First-principles data

| Compound | Symmetry | Theory | Result |
|---|---|---|---|
| rhombohedral Sn2Pb2MgS5 | R3m, rhombohedral | r2SCAN | lowest Γ-point phonon frequency excluding acoustic modes (imaginary reported as negative) 24.11 cm^-1 |
| Zr8Si3Ge | P422 | r2SCAN | DOS near EF (about ±0.4 eV) 0.497 states/eV per atom; frequency of the highest optical mode at Γ in the computed cell 332.9 cm^-1; Zr2Si–Zr2Ge mixing energy (I4/mcm endmembers as reference) 1.218 meV atom⁻¹ |
| tetragonal GaB2N2P | I-4m2, tetragonal | PET-OMAD-S (machine-learned potential) | second-order elastic constant C44 171.3 GPa; isotropic Poisson ratio (VRH) 0.224; HV (empirical estimate) 20.67 GPa; longitudinal wave velocity of the polycrystalline aggregate 9.398 km s⁻¹; transverse wave speed cT in a polycrystalline solid 5.605 km s⁻¹; Debye temperature derived from elastic moduli 870.7 K |
| orthorhombic Cu5Co | Cmmm, orthorhombic | AM05 | net magnetic moment μ 0.21 μB per atom |